Simulation summary

Formula & Space group & Theory & Result \\
\hline
hexagonal K2CeSi3O9 & P6_3/m, No. 176 & r²SCAN & average Bader volume of K 21.3 Å^3; average Bader volume of Ce 15.8 Å^3; average Bader volume of Si 2.8 Å^3; average Bader volume of O 17.9 Å^3 \\
monoclinic AuAsO4 & C2/c, No. 15 & r²SCAN & average Bader volume of Au 19.5 Å^3; average Bader volume of As 7.6 Å^3; average Bader volume of O 15.7 Å^3 \\
rhombohedral rubidium palladium oxide (RbPd2O3) & R-3m, No. 166 & r²SCAN & average Bader volume of Rb 25.1 Å^3; average Bader volume of Pd 17.2 Å^3; average Bader volume of O 12.6 Å^3 \\
hexagonal K3InSi2O7 & P6_3/mmc, No. 194 & r²SCAN & average Bader volume of K 18.7 Å^3; average Bader volume of In 11.2 Å^3; average Bader volume of Si 2.8 Å^3; average Bader volume of O 16.1 Å^3 \\
Ga(NO2)(NO3)4 & C2 & r²SCAN+rVV10 & average Bader volume of Ga 7.6 Å^3; average Bader volume of N 5.6 Å^3; average Bader volume of O 14.4 Å^3 \\
monoclinic intermetallic Cu4Zn & C2/m, No. 12 & r²SCAN & average Bader volume of Cu 11.8 Å^3; average Bader volume of Zn 11.8 Å^3 \\
YbRu2Al10 & Cmcm & r²SCAN & average Bader volume of Yb 15.9 Å^3; average Bader volume of Ru 37.7 Å^3; average Bader volume of Al 11.7 Å^3 \\
Ag3IrBr7 & Cm & r²SCAN+rVV10 & average Bader volume of Ag 21.9 Å^3; average Bader volume of Ir 16.1 Å^3; average Bader volume of Br 31.3 Å^3 \\
cubic yttrium silicide (Y4Si3) & I-43d, No. 220 & r²SCAN & average Bader volume of Y 16.9 Å^3; average Bader volume of Si 34.2 Å^3 \\
monoclinic strontium gold nitride (Sr8AuN2) & C2/m, No. 12 & r²SCAN+rVV10 & average Bader volume of Sr 44.2 Å^3; average Bader volume of Au 59.7 Å^3; average Bader volume of N 29.6 Å^3 \\
monoclinic PbSn(PO4)2 & P2_1/c, No. 14 & r²SCAN & average Bader volume of Pb 22.6 Å^3; average Bader volume of Sn 9.5 Å^3; average Bader volume of P 2.8 Å^3; average Bader volume of O 15.0 Å^3 \\
tetragonal intermetallic Pd5Sn7 & I4mm, No. 107 & r²SCAN & average Bader volume of Pd 19.6 Å^3; average Bader volume of Sn 22.2 Å^3 \\